Computed values

## H diffusion along the coincidence interface of Ir(111) with β-Si3N4(0001), matched at 25:3 surface cells, rotated by 30°, Si3N4 strained by 3.2% and 3.2%
RPBE results
remark: the same calculation in r2SCAN missed its lab check; an idealized interface; some host atoms leave their sites in the lowest form
segregation energy from the energetically most favorable site in bulk iridium (negative if exothermic): -1.89 eV

## C (Fd-3m), Ge on C's site next to O on C's site, charge +1, spin 1/2, about Cs symmetry
PBEsol on HSE06 geometries results
total spin population on the C atoms: 0.90 electrons
total spin population on the Ge atoms: 0.01 electrons
total spin population on the O atoms: 0.09 electrons

## gallium arsenide, nearest-neighbor N_As–Ga_As pair, defect charge -2, Cs point symmetry
HSE06 at r²SCAN's lattice results
average distance between the defect N and its 3 neighbouring Ga atoms in a supercell of 64 lattice sites sampled at a single k-point: 2.055 Å

## acid hydrolysis of the Ga–P bond in the GaP cluster model Ga(OH)2(H2O)-PH2 by aqueous H3O⁺, +1 explicit H2O, [etchant] = 1 M, hydrolytic route
ωB97M-V/SMD//B3LYP-D4 results
remark: this method missed its lab check; includes the metal's uptake of water; the metal may hold too few waters; with so few waters the separated reactants lie too high, so the etchant seems too reactive
Gibbs free energy of the product complex relative to the separated reactants at 25 °C: -19.9 kJ/mol

## In3AlAs4 (P-43m), Ir on In's site, an ordered alloy
HSE06 results
zero-phonon line for electron capture in charge state +1: 0.56 eV
reorganisation energy λ for electron capture by a centre of charge +1: 0.19 eV
mean phonon energy of the q → q − 1 electron-capture transition with q = +1: 22 meV
Huang–Rhys factor (lower bound) for electron capture in the +1 charge state: 8.7
classical nonradiative multiphonon (NMP) barrier for electron capture in charge state +1: 0.17 eV
luminescence band maximum for radiative capture of an electron by the defect with charge +1: 0.36 eV

## ZrS2 (P-3m1), 1T polytype, in shear on (0001) along [-1100], other stresses relaxed
r²SCAN+rVV10 results
remark: the indices depend on the axes' setting, which may be turned 180° about c from the usual one
relative volume change at 1.4% shear strain: 0.0 %
relative volume change at 3.5% shear strain: 0.3 %
relative volume change at 7% shear strain: 1.0 %
relative volume change at 10.5% shear strain: 2.3 %
relative volume change at 12.2% shear strain: 3.0 %
relative volume change at 14% shear strain: 3.8 %

## amorphous Si2N2O terminated with 1.7 NH2, 3.4 OH and 3.4 NH per nm², O atom (in O2; bonded to O; accepting an H bond from N) of reacted O3 (split into O2 (on Si) and H2NO (with NH2 from the slab, with no bond to the surface)), coverage 0.85 × 10¹⁴ cm⁻²
r²SCAN on r²SCAN+rVV10 geometries results
remark: one small patch, and a learned potential made the glass; the surface is metastable, as it has a lower form; other products may be lower; less sure, as electrons probably drifted into a level that the hole pulls down
q_Bader(O) with the core hole (hole charge included): -0.16 e
Bader electrons gained by the adsorbate upon core-hole creation (overestimates the charge transfer): 0.43

## non-crystalline SiBCN with 8 atom % H (represented by Si28B24N54C8H10), reaction B-N + HBr → B-Br + H-N of one molecule with one B-N bond, reaction at one typical bond 1.43 Å long, with 2 N and 1 C around the attacked boron and 2 B and 1 Si around the outgoing nitrogen, whose remaining bonds lie 107° and 120° from the reacting bond
transition-state theory on r²SCAN+rVV10 results
remark: not checked against measurements; the glass is a bond-switching model; the highest of 2 saddles; the attacked bond doesn't fully break; no tunnelling or back reaction
log10(A/s⁻¹) at 25 °C (ZPE term included in A): 12.0
log10(A/s⁻¹) at 400 °C (ZPE term included in A): 11.8
log10(A/s⁻¹) at 900 °C (ZPE term included in A): 11.8

## aqueous [Cu(C10H13N2O8)]⁻, distorted octahedral, doublet, ligand bound by 2 amine N and 4 carboxyl O, protonated at carboxyl O; ligand, in any protonation state: ethylenediaminetetraacetate
ωB97M-V/SMD//B3LYP-D4 with no outer waters results
HOMO level: -9.194 eV
LUMO energy (may be a diffuse state): -0.146 eV
solvation energy ΔE_solv in implicit solvent: -388.1 kJ/mol
μ (center-of-mass origin): 25.32 D

## diamond cubic Si (Fd-3m), Sb on Si's site next to Se on Si's site, charge 0, spin 1/2, about C3v symmetry
HSE06 results
remark: probably depends on the cell's size
total spin population on the Sb atoms: 0.01 electrons
total spin population on the Se atoms: 0.03 electrons
total spin population on the Si atoms: 0.97 electrons

## amorphous AlOF model, ligand transfer F* + HBr → Br* + HF, which hands Br to a top Al atom (originally bonded to 4 F and 2 O), lateral cell area of 1.39 nm²
r²SCAN+rVV10 results
remark: not checked against measurements; one site of one small amorphous model; the starting site has a lower form
E_ads before reaction (negative = bound): -0.64 eV
energy change of reaction, separated reactants to products after desorption: 0.36 eV
E(adsorbed products) − E(separated reactants): 0.15 eV
E_des(product): 0.21 eV

## OH-terminated α-cristobalite SiO2(101), 4.9 single SiOH/nm², reaction O-Co(iPr-amd)* + H2S → O-Co(SH)* + HiPr-amd (co-reactant's ligand exchange; following O-H* + Co(iPr-amd)2 → O-Co(iPr-amd)* + HiPr-amd; the grafted Co is bonded to one O and one OH of the surface; iPr-amd = N,N'-diisopropylacetamidinato), 1.63 nm² slab cell
ωB97M-V//r²SCAN+rVV10 results
remark: r2SCAN+rVV10 missed its lab check on barriers; the reference surface isn't in its lowest form; the reference surface relaxed to a lower form
surface reaction barrier from the adsorbed reactant, E_act: 0.23 eV
transition state energy with respect to the isolated reactants: -0.21 eV
barrier for the back reaction of the adsorbed products: 0.69 eV
overall energy barrier including desorption (largest rise from any state to a later one): 1.32 eV

## substitutional N on an O site near the amorphous SiO2/amorphous InGaZnO4 interface, distance to interface 1 = 6.5 Å, in a-InGaZnO4, nearest neighbors 1 × Ga, 1 × In, 1 × Zn
TASK results
remark: one site in one model; a metastable level in HSE06; the glass itself may hold the carrier; includes a wider rearrangement of the stack; not converged with the cell's size; an unsure charge correction; the same calculation in HSE06 missed its lab check
(+4/+3) charge transition level above the a-InGaZnO4 VBM: 2.19 eV
(+3/+2) charge transition level above the a-InGaZnO4 VBM: 0.85 eV

## nitrogen dangling bond with two Si neighbours and one Ga neighbour plus an added H atom, near the interface of Si3N4 grown on the polar faces of GaN, amorphous Si3N4 on GaN(0001) (Ga face), interface no. 1, 1.4 Å from the interface into the Si3N4
HSE06 results
remark: one site in one model; the carrier is trapped on other atoms nearby; a lower structure may be missing; a form with H as a separate proton is probably lower; not checked against measurements
H dissociation energy to an interstitial site 1.8 Å into a-Si3N4, EF at the GaN VBM (positive if bound): -1.57 eV

## TS for inward diffusion of H at Mo(111), 9.7 at./nm² of adsorbed H (5 per simulation cell), path linking the weakest-bound atom's most stable surface and subsurface (to 2.15 Å depth) sites, others as surface spectators
rev-vdW-DF2 results
smaller of the two hydrogen normal-mode frequencies transverse to the reaction path with the host immobilized: 1290 cm-1
H vibrational frequency (higher of two transverse modes, frozen lattice): 1869 cm-1

## α-alumina, nearest-neighbor Si_Al–Hf_Al pair, ground-state configuration in each charge state
HSE06 results
remark: not checked against measurements
charge-state transition level (0/2-) referenced to the VBM: 7.40 eV
pressure coefficient of the (0/-2) charge transition level with respect to the valence band edge: 31 meV/GPa
linear pressure coefficient of E_CBM − ε(0/-2): 21 meV/GPa

## CH3C(O)CHC(CH2)O* → CH2C(O)CHC(CH2)O* + H* on Rh(100)
harmonic transition-state theory on rev-vdW-DF2 results
remark: this method missed its lab check on barriers
decadic logarithm of the forward rate coefficient in s⁻¹ at 200 °C: 11.3
decadic logarithm of the forward rate coefficient in s⁻¹ at 300 °C: 11.6
decadic logarithm of the forward rate coefficient in s⁻¹ at 400 °C: 11.8
log10 of the reverse rate coefficient in s⁻¹ per surface site at 300 °C, for unit coverages of the reacting species: 6.8

## ring fragment cyclo[C(CH2CH3)CH2CH2CH2CH] adsorbed on the Al-terminated NiAl(100) facet
RPBE//rev-vdW-DF2 results
remark: the same calculation in rev-vdW-DF2 missed its lab check
adsorption energy, with more negative values meaning stronger binding: -0.42 eV
formation energy relative to CH4(g) and H2(g): 6.37 eV

## copper dialuminide (I4/mcm), Nb diffusing by the vacancy mechanism, occupying the Al lattice site, associated with a missing Al atom
PBEsol on r²SCAN geometries results
remark: not checked against measurements; activation energies built on it missed their lab check
barrier to migration parallel to the (110) plane: 1.62 eV
upper bound on the barrier to 3D long-range migration, Em: 3.14 eV
highest saddle-point energy for solute jumps, relative to the most stable solute–vacancy pair: 1.55 eV

## Ni_1 on clean InP(110)
transition-state theory on rev-vdW-DF2 with r²SCAN+rVV10's prefactor results
remark: the same calculation in r2SCAN+rVV10 missed its lab check on barriers; the adatom is metastable, as it's lower once it enters or rearranges the surface; it lies within the top layers, so is no ordinary adatom
per-path rate constant for hopping in the lowest-barrier direction at 25 °C: 120000 s⁻¹
per-path rate constant for hopping in the lowest-barrier direction at 100 °C: 4e+06 s⁻¹
per-path rate constant for hopping in the lowest-barrier direction at 250 °C: 2.1e+08 s⁻¹
per-path rate constant for hopping in the lowest-barrier direction at 400 °C: 1.9e+09 s⁻¹

## TiSi2 (Fddd), randomly placed Mo atoms on Ti sites, 11.9 per 100 lattice sites, or 36% of the Ti sites
LDA on PBEsol geometries results
density of states at the Fermi level: 0.37 states/(eV atom)

## aminated monoclinic HfO2(001) (bridging NH2: 3.8 nm⁻², bridging OH: 3.8 nm⁻²), Cl atom (bonded to Cl; accepting an H bond from N) of intact adsorbed Cl2, coverage 0.95 × 10¹⁴ cm⁻²
r²SCAN on r²SCAN+rVV10 geometries results
remark: the surface is metastable, as it has a lower form; at best metastable, as a reacted form is lower; a bond of the surface opens
Q_Bader of Cl (ground state): -0.41 e
q_Bader(Cl) with the core hole (hole charge included): 0.12 e
Bader electrons gained by the adsorbate upon core-hole creation (overestimates the charge transfer): 0.41

## V_O with NH added, near the amorphous Al2O3/amorphous SiO2 interface, 1.2 Å into the a-Al2O3 from interface 1
HISS results
remark: one site in one model; not checked against measurements
dissociation energy into the defect plus a free NH radical (positive if bound), charge 0 conserved: 6.93 eV
BE w.r.t. free NH radical (EF at amorphous Al2O3 CB minimum, positive = bound): 6.93 eV

## α-AlF3(01-12) at its fivefold site, reaction Al* + 3 F* + NMe3(g) → Al vacancy + AlF3(NMe3)(g) at a top Al atom (originally bonded to 5 F), 1.92 nm² cell
r²SCAN+rVV10 results
remark: not checked against measurements
net reaction energy per atom removed: 3.57 eV

## In2O3 with an amorphous structure, O atom (neighbours In at 2.12 Å (which has 5 O), In at 2.14 Å (6 O), In at 2.22 Å (5 O), In at 2.28 Å (6 O)), quenched sample no. 7, free of defects
r2SCAN results
remark: not checked against measurements; a learned potential made the glass
O 1s XPS binding energy shift (initial-state approximation) referenced to the mean of all O sites in the defect-free film: 0.55 eV

## reaction Cu(Cp)* + H* → Cu* + CpH* on Al/Cu-terminated η2-CuAl(001) (axes b < c < a)
RPBE//rev-vdW-DF2 results
remark: this method puts whole depositions too far uphill
reaction energy E_rxn, non-interacting separate adsorbates: 0.08 eV

## Br loss from TaBr5* to give TaBr4* and Br* on the Si-terminated (10-12) facet of TaSi2 already carrying 6.5 I adatoms per nm², simulation cell of 1.53 nm² in the surface plane
harmonic transition-state theory on r²SCAN+rVV10//rev-vdW-DF2 results
remark: the same calculation in rev-vdW-DF2 missed its lab check on clean surfaces' barriers; the surface itself rearranges; the layer rearranges into a higher form than its reference, and a lower one may exist; the search may have missed a lower arrangement of the layer; only an estimate, as no saddle converged; may be too fast, as any rise to the separated fragments isn't counted
log10(sr) at 300 °C, with sr the reactive sticking coefficient without blocking by the layer: -12.0

## amorphous indium gallium zinc oxide with an atomic ratio of In:Ga:Zn = 5:1:3, O atom (bonded to 3 In; 2.87 Å from the defect) at interstitial H (charge -1; as H on metal; nearest metals In at 1.8 Å, In at 1.9 Å, Zn at 2.7 Å, Zn at 3.4 Å and In at 3.4 Å)
r2SCAN results
remark: such values missed their lab check; a learned potential made the glass; usually not the lowest form at this charge; includes a lasting rearrangement of the glass
oxygen-17 quadrupolar coupling C_Q: 3.90 MHz
quadrupole asymmetry parameter η: 0.22

## Si dangling bond back-bonded to three O atoms near the interface of SiO2 on the polar (0001) and (000-1) faces of 4H-SiC, 4.6 Å into the amorphous SiO2 from interface 1, the Si face, (0001), of 4H-SiC against SiO2, total charge 0, reaction: Si-H + H2S → Si-SH + H2
RPBE results
remark: one path at one site in one model; an end point may not be fully relaxed; the path dips below its end; the products have a lower arrangement; not checked against measurements
final-state energy relative to the isolated neutral passivated site and gas-phase H2S: 0.78 eV

## amorphous Al2O3 on an amorphous In3GaZn2O8 substrate, Al atom (bonded to 5 O at 1.85 to 1.91 Å; 2.4 Å from the defect's centre; 0.7 Å into the amorphous Al2O3 from the interface) at an O vacancy (charge +2; 0.4 Å into the amorphous Al2O3 from the interface) in a stack
r²SCAN ΔSCF on HSE06 geometries results
remark: atoms' shifts narrowly missed their lab check; one small model of the interface; includes a wider rearrangement of the stack; the frozen core made Al's shifts 12% off in test molecules
Al 2p core-level shift relative to the same atom in the defect-free structure: 0.51 eV

## bare β-Ga2O3(010), etch step *Ga + *OH + HBr(g) → *Ga-Br + H2O(g) (HBr turning OH into H2O; once the site has reacted with 1 HBr), 1.37 nm² cell
rev-vdW-DF2//r²SCAN+rVV10 results
remark: not checked against measurements; includes a rearrangement after desorption; the surface is metastable, as it has a lower form
E_des of the gaseous product: 1.16 eV

## Sn–O bond cleavage in Sn(OH)F2-OSn(OH)3 (a cluster model of SnO2) by HF together with H3O⁺ in aqueous solution, 3 more waters included explicitly, 1 mol dm⁻³ etchant with its components already associated, metal first takes up the new ligand
PBE0-D3(BJ)/SMD//B3LYP-D4 results
remark: this method missed its lab check; includes the metal's uptake of water; the metal may hold too few waters; forms with a further bridge, which can be much lower, were left out
reactant-complex free energy at 25 °C, referenced to the free reactants: -133.5 kJ/mol
ΔG(INT) relative to isolated reactants (bond unbroken, new metal-bound group other than H₂O, T = 25 °C): -159.3 kJ/mol
Gibbs energy of the Sn–O cleavage transition state (TS2) at 25 °C measured from the reactants at infinite separation: -84.1 kJ/mol
Gibbs free energy of the product complex relative to the separated reactants at 25 °C: -150.1 kJ/mol